Calculated properties

1. amorphous In-Ga-O with In:Ga = 2:1, In atom (neighbours O at 2.06, 2.25, 2.27, 2.43 and 2.48 Å; H at 2.16 Å; nearest metal Ga at 2.99 Å; 1.9 Å from the defect) with the most spin in its sphere at an O vacancy with one H 2.7 Å away (charge 0; as H on metal; the missing O was bonded to 2 In and 2 Ga; the metals nearest to the vacant site are In at 1.9 Å, Ga at 2.1 Å, In at 2.2 Å, Ga at 2.5 Å and Ga at 3.6 Å): LAK on r2SCAN geometries (remark: a learned potential made the glass; this form is never the stable one in HSE06) s-orbital spin population in the atom's PAW sphere 0.106 electrons, p contribution to the atom's net spin in its projector augmented-wave (PAW) sphere 0.066 electrons, d-orbital spin population in the atom's PAW sphere 0.004 electrons
2. amorphous In-Ga-Zn oxide (In:Ga:Zn = 1:3:6), Ga atom (neighbours O at 1.80, 1.86 and 1.87 Å; nearest metal Zn at 2.62 Å; 2.28 Å from the defect) with the most spin in its sphere at an O vacancy holding one H (charge 0; as H on metal; the missing O was bonded to 2 Ga and 2 Zn; nearest metals Zn at 2.0 Å, Zn at 2.1 Å, Ga at 2.1 Å, Ga at 2.3 Å and Zn at 3.1 Å): HSE06 on r2SCAN geometries (remark: a learned potential made the glass; this form is never the stable one in HSE06) s-orbital spin population in the atom's PAW sphere 0.078 electrons, p contribution to the atom's net spin in its projector augmented-wave (PAW) sphere 0.110 electrons, d-orbital spin population in the atom's PAW sphere 0.014 electrons
3. amorphous Ga-Zn oxide (Ga:Zn = 2:1), Ga atom (neighbours O at 1.87, 1.88 and 1.93 Å; nearest metal Zn at 2.83 Å; 1.86 Å from the defect) with the most spin in its sphere at an O vacancy (charge +1; the missing O was bonded to 2 Ga and 1 Zn; nearest metals Ga at 1.9 Å, Zn at 2.2 Å, Ga at 2.7 Å, Ga at 3.1 Å and Ga at 3.3 Å): LAK on r2SCAN geometries (remark: a learned potential made the glass; this form is never the stable one in HSE06) s-orbital spin population in the atom's PAW sphere 0.150 electrons, p contribution to the atom's net spin in its projector augmented-wave (PAW) sphere 0.106 electrons, d-orbital spin population in the atom's PAW sphere 0.001 electrons
4. amorphous In-Ga-Zn-O (In:Ga:Zn = 1:2:1), In atom (neighbours O at 2.16, 2.20, 2.21, 2.24, 2.32 and 2.34 Å; nearest metal Ga at 3.06 Å; 2.68 Å from the defect) at an O vacancy with one H 3.7 Å away (charge 0; as H on metal; the missing O was bonded to 1 In and 2 Ga; the metals nearest to the vacant site are In at 1.7 Å, Ga at 1.8 Å, In at 2.7 Å, Ga at 2.8 Å and Ga at 3.2 Å): DFT (r2SCAN) (remark: a learned potential made the glass; it may ionize in a larger cell; this form is never the stable one in HSE06) s-orbital spin population in the atom's PAW sphere 0.005 electrons, p contribution to the atom's net spin in its projector augmented-wave (PAW) sphere 0.000 electrons, d-orbital spin population in the atom's PAW sphere 0.000 electrons
5. amorphous In-Ga oxide (In:Ga = 1:2), Ga atom (neighbours O at 1.87, 1.88 and 1.95 Å; H at 2.19 Å; nearest metal Ga at 2.72 Å; 1.77 Å from the defect) with the most spin in its sphere at an O vacancy holding one H (charge 0; as H on metal; the missing O was bonded to 2 In and 2 Ga; nearest metals Ga at 1.8 Å, In at 2.0 Å, In at 2.3 Å, Ga at 2.5 Å and Ga at 3.7 Å): DFT (r2SCAN) (remark: a learned potential made the glass; it may ionize in a larger cell; this form is never the stable one in HSE06) s-orbital spin population in the atom's PAW sphere 0.188 electrons, p contribution to the atom's net spin in its projector augmented-wave (PAW) sphere 0.119 electrons, d-orbital spin population in the atom's PAW sphere 0.001 electrons
6. amorphous In-Ga-Zn-O (In:Ga:Zn = 1:1:2), In atom (neighbours O at 2.07, 2.11, 2.14, 2.15 and 2.35 Å; nearest metal Zn at 3.04 Å; 4.22 Å from the defect) at an O vacancy holding one H (charge 0; as H on metal; the missing O was bonded to 1 In, 1 Ga and 1 Zn; nearest metals In at 2.0 Å, Zn at 2.2 Å, Ga at 2.4 Å, Zn at 3.1 Å and Zn at 3.2 Å): HSE06 on r2SCAN geometries (remark: a learned potential made the glass; it may ionize in a larger cell; this form is never the stable one in HSE06) s-orbital spin population in the atom's PAW sphere 0.005 electrons, p contribution to the atom's net spin in its projector augmented-wave (PAW) sphere 0.003 electrons, d-orbital spin population in the atom's PAW sphere 0.002 electrons
7. amorphous In-Ga-O with In:Ga = 1:5, O atom (neighbours Ga at 1.86 Å (which has 5 O), In at 2.06 Å (6 O), In at 2.06 Å (3 O); 3.83 Å from the defect) at an O vacancy (charge +1; the missing O was bonded to 1 In and 2 Ga; nearest metals In at 2.1 Å, Ga at 2.2 Å, Ga at 2.4 Å, Ga at 2.8 Å and Ga at 2.8 Å): HSE06 on r2SCAN geometries (remark: a learned potential made the glass; this form is never the stable one in HSE06) s-orbital spin population in the atom's PAW sphere 0.009 electrons, p contribution to the atom's net spin in its projector augmented-wave (PAW) sphere 0.058 electrons
8. amorphous In-Ga-Zn-O (In:Ga:Zn = 1:1:4), O atom (neighbours Zn at 1.90 Å (which has 4 O), Zn at 1.95 Å (4 O), Zn at 1.95 Å (3 O), Zn at 2.11 Å (4 O); 3.54 Å from the defect) at an O vacancy (charge +1; the missing O was bonded to 4 Zn; nearest metals Zn at 1.8 Å, Zn at 2.1 Å, Zn at 3.1 Å, Zn at 3.2 Å and In at 3.4 Å): LAK on r2SCAN geometries (remark: a learned potential made the glass; it may ionize in a larger cell; this form is never the stable one in HSE06) s-orbital spin population in the atom's PAW sphere 0.005 electrons, p contribution to the atom's net spin in its projector augmented-wave (PAW) sphere 0.046 electrons
9. low-density a-InGaZnO4 model with ρ = 5.24 g·cm⁻³, O atom (neighbours Ga at 1.96 Å (which has 5 O), In at 2.08 Å (5 O), In at 2.14 Å (4 O); 3.33 Å from the defect) at an O vacancy holding one H (charge 0; as H on metal; the missing O was bonded to 2 In and 1 Ga; nearest metals Ga at 2.0 Å, In at 2.3 Å, In at 2.9 Å, Ga at 3.0 Å and In at 3.5 Å): LAK on r2SCAN geometries (remark: a learned potential made the glass; it may ionize in a larger cell; this form is never the stable one in HSE06) s-orbital spin population in the atom's PAW sphere 0.006 electrons, p contribution to the atom's net spin in its projector augmented-wave (PAW) sphere 0.058 electrons
10. amorphous Ga-Zn-O with Ga:Zn = 1:1, Zn atom (neighbours O at 1.90, 1.99, 2.01 and 2.07 Å; nearest metal Zn at 2.81 Å; 4.48 Å from the defect) at an O vacancy holding one H (charge 0; as H on metal; the missing O was bonded to 2 Ga and 1 Zn; nearest metals Ga at 1.8 Å, Ga at 1.8 Å, Ga at 3.5 Å, Zn at 3.6 Å and Zn at 3.6 Å): DFT (r2SCAN) (remark: a learned potential made the glass; this form is never the stable one in HSE06) s-orbital spin population in the atom's PAW sphere 0.003 electrons, p contribution to the atom's net spin in its projector augmented-wave (PAW) sphere 0.002 electrons, d-orbital spin population in the atom's PAW sphere 0.001 electrons
11. amorphous In-Ga-O with In:Ga = 3:1, O atom (neighbours In at 2.06 Å (which has 5 O), In at 2.07 Å (5 O), In at 2.14 Å (5 O); 1.8 Å from the defect) at an O vacancy with one H 3.2 Å away (charge 0; as H on metal; the missing O was bonded to 4 In; the metals nearest to the vacant site are In at 1.9 Å, In at 2.0 Å, In at 2.4 Å, In at 3.8 Å and In at 3.8 Å): LAK on r2SCAN geometries (remark: a learned potential made the glass; it may ionize in a larger cell; this form is never the stable one in HSE06) s-orbital spin population in the atom's PAW sphere 0.006 electrons, p contribution to the atom's net spin in its projector augmented-wave (PAW) sphere 0.035 electrons
12. amorphous In-Ga-Zn-O (In:Ga:Zn = 3:1:1), In atom (neighbours O at 2.10, 2.16, 2.21, 2.33 and 2.41 Å; H at 1.93 Å; nearest metal Zn at 2.85 Å; 1.93 Å from the defect) at an O vacancy holding one H (charge 0; as H on metal; the missing O was bonded to 2 In and 1 Zn; nearest metals In at 1.9 Å, Zn at 2.0 Å, In at 2.5 Å, Ga at 3.3 Å and In at 3.5 Å): LAK on r2SCAN geometries (remark: a learned potential made the glass; it may ionize in a larger cell; this form is never the stable one in HSE06) s-orbital spin population in the atom's PAW sphere 0.007 electrons, p contribution to the atom's net spin in its projector augmented-wave (PAW) sphere 0.009 electrons, d-orbital spin population in the atom's PAW sphere 0.003 electrons
13. amorphous In-Ga-Zn-O (In:Ga:Zn = 5:1:6), Zn atom (neighbours O at 1.91, 1.91 and 2.15 Å; nearest metal Ga at 2.78 Å; 1.67 Å from the defect) at an O vacancy holding one H (charge 0; as H on metal; the missing O was bonded to 1 In, 1 Ga and 1 Zn; nearest metals Zn at 1.7 Å, Ga at 1.8 Å, In at 2.3 Å, Zn at 3.4 Å and Zn at 3.5 Å): HSE06 on r2SCAN geometries (remark: a learned potential made the glass; it may ionize in a larger cell; this form is never the stable one in HSE06) s-orbital spin population in the atom's PAW sphere 0.029 electrons, p contribution to the atom's net spin in its projector augmented-wave (PAW) sphere 0.043 electrons, d-orbital spin population in the atom's PAW sphere 0.016 electrons
14. amorphous In-Ga-Zn oxide (In:Ga:Zn = 1:4:1), In atom (neighbours O at 2.13, 2.16, 2.20, 2.21, 2.21 and 2.25 Å; nearest metal Zn at 3.03 Å; 6.15 Å from the defect) at an O vacancy holding one H (charge 0; as H on metal; the missing O was bonded to 1 In and 2 Ga; nearest metals Ga at 1.7 Å, Ga at 2.1 Å, In at 3.0 Å, Ga at 3.2 Å and Ga at 3.3 Å): DFT (r2SCAN) (remark: a learned potential made the glass; it may ionize in a larger cell; this form is never the stable one in HSE06) s-orbital spin population in the atom's PAW sphere 0.004 electrons, p contribution to the atom's net spin in its projector augmented-wave (PAW) sphere 0.001 electrons, d-orbital spin population in the atom's PAW sphere 0.000 electrons
15. amorphous In-Ga-Zn-O (In:Ga:Zn = 5:1:3), In atom (neighbours O at 2.15, 2.16, 2.16, 2.19 and 2.21 Å; nearest metal In at 3.25 Å; 4.23 Å from the defect) at an O vacancy holding one H (charge 0; as H on metal; the missing O was bonded to 2 In and 2 Zn; nearest metals Zn at 2.0 Å, In at 2.1 Å, In at 2.1 Å, Zn at 3.2 Å and Zn at 3.5 Å): DFT (r2SCAN) (remark: a learned potential made the glass; it may ionize in a larger cell; this form is never the stable one in HSE06) s-orbital spin population in the atom's PAW sphere 0.002 electrons, p contribution to the atom's net spin in its projector augmented-wave (PAW) sphere 0.000 electrons, d-orbital spin population in the atom's PAW sphere 0.000 electrons